Simulation summary

[r2SCAN meta-GGA] LaYP₂ in P4/mmm, no. 123: unit-cell parameter a = 4.168 Å, cell length c = 5.882 Å
[r2SCAN meta-GGA] MgCuSb in Pnma, no. 62: unit-cell parameter a = 7.325 Å, b lattice parameter = 4.271 Å, cell length c = 7.490 Å
[r2SCAN+SOC] WMo₂Ge₆ (010) in Immm, no. 71, 16.4 Å thick film: DOS near E_F (about ±0.2 eV) = 0.415 states/eV per atom
[optB86b-vdW] Ta4CoSi in I422, neutral Ta-on-Si antisite, 24-atom cell, from the pure elements (remark: doubtful: it includes the strain energy of another functional's geometry): defect formation energy = 3.87 eV